Computed values

AuSn–Si(110) interface
functional: r2SCAN with HSE06 band edges
remark: this method failed its lab check
electron barrier: 0.86 eV
hole barrier: 0.26 eV

P4/mmm NbRu(101) on P63/mmc MoTe2(0001)
functional: r2SCAN+rVV10 with HSE06 band edges
remark: this method failed a lab check: a barrier's change between two metals on one substrate
electron barrier: 0.37 eV
hole barrier: 0.83 eV

ScSi–InGaP₂(110) interface
functional: r2SCAN with HSE06 band edges
remark: this method failed a lab check: a barrier's change between two contacts on one III–V crystal; this method failed a lab check: a barrier's change between two nitrides or other such compounds on Si or Ge
electron barrier: 0.65 eV
hole barrier: 1.08 eV

VN(100) contact to single-layer arsenene
functional: r2SCAN+rVV10 with HSE06 band edges
remark: this method failed a lab check: a barrier's change between two contacts, against spectra
electron barrier: 0.376 eV
hole barrier: 1.729 eV

RhSn2 on ZnO(0001)
functional: r2SCAN with HSE06 band edges
remark: this method failed its lab check
electron barrier: -0.23 eV
hole barrier: 2.73 eV

Pm-3m NbIr3(100) on P-3m1 SrZn2P2(10-11)
functional: r2SCAN+rVV10 with HSE06 band edges
remark: this method failed a lab check: a barrier's change between two metals on one substrate
electron barrier: 0.52 eV
hole barrier: 0.93 eV

Pd(001) in contact with YOF(0001)
functional: r2SCAN+rVV10 with HSE06 band edges
electron barrier: 3.59 eV

Pb(111) in contact with BP(110)
functional: r2SCAN+rVV10 with HSE06 band edges
electron barrier: 1.30 eV

VSe₂ contact to single-layer PdS₂
functional: r2SCAN+rVV10 with HSE06 band edges
remark: this method failed a lab check: a barrier's change between two contacts, against spectra
electron barrier: 1.145 eV
hole barrier: 1.092 eV

Ni(111) on La2O3(0001) (A-type sesquioxide structure)
functional: r2SCAN+rVV10 with HSE06 band edges
electron barrier: 1.86 eV

YB2 on AlN(0001)
functional: r2SCAN with HSE06 band edges
remark: this method failed its lab check
electron barrier: 3.16 eV
hole barrier: 2.45 eV

cubic TiW(110) [bcc (110)]/cubic SiGe(110) Schottky contact
functional: r2SCAN+rVV10 with HSE06 band edges
remark: this method failed a lab check: a barrier's change between two metals on one substrate
electron barrier: 0.70 eV
hole barrier: 0.31 eV

NbSe₂ contact to single-layer HfS₂
functional: r2SCAN+rVV10 with HSE06 band edges
remark: this method failed a lab check: a barrier's change between two contacts, against spectra
electron barrier: 0.843 eV
hole barrier: 1.21 eV

Ir(111) in contact with WO₃(001)
functional: r2SCAN+rVV10 with HSE06 band edges
electron barrier: 0.34 eV

Fm-3m La(111) on P63mc ZnO(0001)A
functional: r2SCAN+rVV10 with HSE06 band edges
remark: this method failed a lab check: a barrier's change between two metals on one substrate
electron barrier: 0.28 eV
hole barrier: 2.24 eV

LaGa2 on GaSb(110)
functional: r2SCAN with HSE06 band edges
remark: this method failed its lab check
electron barrier: 0.32 eV
hole barrier: 0.21 eV